DFT results

Al3N2P (P3m1) (+3% shear strain between [0001] and [11-20]) was studied in HISS (remark: doubtful), where its computed lowest direct bandgap equals 0.392 eV. Within HSE06, triclinic RbCdSbBr3Cl3 (P1, No. 1) (-0.8% [100] uniaxial strain) is found to have a computed band gap of 3.95 eV. Within LDA, monoclinic Zr4S5Se3 (Pm, No. 6) is found to have an electron effective mass m* of 0.63 mₑ. Within r²SCAN, monoclinic Mg2VO3 (C2/m, No. 12) is found to have a Debye temperature (elastic) of 842.0 K.